When a monoclinic Mg8Cd8OTe3Se12(011) slab (#5) is calculated with DFT-r2SCAN, the surface energy is 0.38 J/m2.

We ran r2SCAN+rVV10 on a triclinic Sb7(PF6)F34(1-10) slab (#2) and found that its surface energy is 0.15 J/m2.

When a tetragonal VSbO4(101) slab (#109) is calculated with DFT-r2SCAN (remark: may be polar), the surface energy is 0.97 J/m2.

We ran DFT-r2SCAN on the (11-4) surface of Ca7NbSi2N9 (P-1) and found that its surface energy is 1.04 J/m2.

When a rhombohedral Fe7PdSe16(20-25) slab (#148) is calculated with DFT-r2SCAN, the surface energy is 0.58 J/m2.

We ran DFT-r2SCAN on the (130) surface of Ta4Nb8O28ClF3 (Cmmm) and found that its surface energy is 0.91 J/m2.

We ran DFT-r2SCAN on an orthorhombic Mn3Ru(041) slab (#63) and found that its surface energy is 2.03 J/m2.

When the (11-20) surface of SrGa2Sb2O7 (R32) is calculated with r2SCAN+rVV10, the surface energy is 0.86 J/m2.

We ran DFT-r2SCAN on a tetragonal Nb5Si3(213) slab (#140) and found that its surface energy is 2.37 J/m2.

When an orthorhombic Ca3PtZn2(102) slab (#62) is calculated with DFT-r2SCAN, the surface energy is 0.66 J/m2.

We ran DFT-r2SCAN on a monoclinic InIrO4(11-1) slab (#14) and found that its surface energy is 1.10 J/m2.

We ran DFT-r2SCAN on the (331) surface of Pt6InSn (Fm-3m) and found that its surface energy is 1.65 J/m2.

We ran DFT-r2SCAN on a zircon-type NdVO4(100) slab and found that its surface energy is 0.60 J/m2.

We ran r2SCAN+rVV10 on an orthorhombic Ca2AuN(001) slab (#63) and found that its surface energy is 0.82 J/m2.

We ran r2SCAN+rVV10 on a triclinic Ag2CdGeTeSe3(100) slab (#1) and found that its surface energy is 0.40 J/m2.

When a tetragonal Tb2Ni2Sn(201) slab (#127) (non-spin-polarized) is calculated with DFT-r2SCAN, the surface energy is 1.15 J/m2.

When a rhombohedral LiDySe2(0001) slab (#166) is calculated with r2SCAN+rVV10, the surface energy is 0.44 J/m2.

When a cubic LiTiCoGe(331) slab (#216) (non-spin-polarized) is calculated with DFT-PBEsol (remark: may be polar), the surface energy is 1.99 J/m2.

We ran DFT-r2SCAN on the (311) surface of pyrite-type SnO2 (Pa-3) and found that its surface energy is 1.55 J/m2.

We ran DFT-r2SCAN on a rhombohedral ordered Mg0.25Cd0.75Te0.9375Se0.0625(11-20) slab (#160) and found that its surface energy is 0.30 J/m2.

When a rhombohedral AgZnAl2(10-14) slab (#160) is calculated with DFT-r2SCAN, the surface energy is 0.76 J/m2.

We ran DFT-r2SCAN on the (112) surface of tetragonal Ag16Mg8Ge7O28(CO4) (#82) and found that its surface energy is 0.89 J/m2.

When a monoclinic Zr2Ti3Si4(20-1) slab (#14) is calculated with DFT-r2SCAN, the surface energy is 2.27 J/m2.

We ran DFT-r2SCAN on an orthorhombic LaAu4Ge2(150) slab (#65) and found that its surface energy is 0.77 J/m2.

When a trigonal La7ScTi8Sb8O48(10-10) slab (#149) is calculated with DFT-r2SCAN (remark: may be polar), the surface energy is 1.56 J/m2.

We ran DFT-r2SCAN on a rhombohedral LaAg3S3(11-23) slab (#148) and found that its surface energy is 0.33 J/m2.

When a monoclinic Nd2Ta2O7Cl2(40-1) slab (#12) is calculated with DFT-r2SCAN, the surface energy is 0.84 J/m2.

We ran DFT-r2SCAN on a cubic NpNi4Pt(311) slab (#216) and found that its surface energy is 1.85 J/m2.

When a tetragonal Sr2Bi(001) slab (#139) is calculated with DFT-r2SCAN, the surface energy is 0.44 J/m2.

We ran DFT-r2SCAN on an orthorhombic V20Si4C7P(112) slab (#35) and found that its surface energy is 2.85 J/m2.

When an orthorhombic Ti4N(201) slab (#65) is calculated with DFT-r2SCAN, the surface energy is 2.09 J/m2.

When the (110) surface of FeAl6 (Cmcm) (no spin) is calculated with DFT-r2SCAN, the surface energy is 1.32 J/m2.